When V2MoSi6 in C222 is calculated with r2SCAN, the V 3d partial density of states at the Fermi level per eV per V atom is 1.12, the Mo 4d partial density of states at the Fermi level per eV per Mo atom is 0.56 and the Si 3p partial density of states at the Fermi level per eV per Si atom is 0.071.
We ran r2SCAN on MnZn3 in P6_3/mmc, no. 194 and found that its Mn 3d partial density of states at the Fermi level per eV per Mn atom is 0.73 and its Zn 3d partial density of states at the Fermi level per eV per Zn atom is 0.010.
We ran r2SCAN on TiRuRhGa in F-43m, no. 216 and found that its Ti 3d partial density of states at the Fermi level per eV per Ti atom is 0.041, its Ru 4d partial density of states at the Fermi level per eV per Ru atom is 0.11, its Rh 4d partial density of states at the Fermi level per eV per Rh atom is 0.092, its Ga 4s partial density of states at the Fermi level per eV per Ga atom is 0.00 and its Ga 4p partial density of states at the Fermi level per eV per Ga atom is 0.009.
When TaCr3Ga2C2 in P3m1, no. 156 is calculated with r2SCAN, the Ta 5d partial density of states at the Fermi level per eV per Ta atom is 0.46, the Cr 3d partial density of states at the Fermi level per eV per Cr atom is 0.33, the Ga 4s partial density of states at the Fermi level per eV per Ga atom is 0.013, the Ga 4p partial density of states at the Fermi level per eV per Ga atom is 0.13 and the C 2p partial density of states at the Fermi level per eV per C atom is 0.068.